DFT results

SnGeTe2, sheet | LDA (remark: doubtful) | conduction band minimum below the vacuum level 3.46 eV